First-principles data

PET-OMat-S (machine-learned potential) gives NiAlRh2Mo4 (space group P4/mmm) an E_mix (ref. Mo2RhAl and Mo2RhNi, both P4/mmm) of -21.13 meV atom⁻¹.